First-principles data

GeK2Pd3 (R-3m) | DFT (r2SCAN) | heat of formation: -0.2 eV/atom
VGa (P4/mmm), no spin | DFT (r2SCAN) | heat of formation: -0.3 eV/atom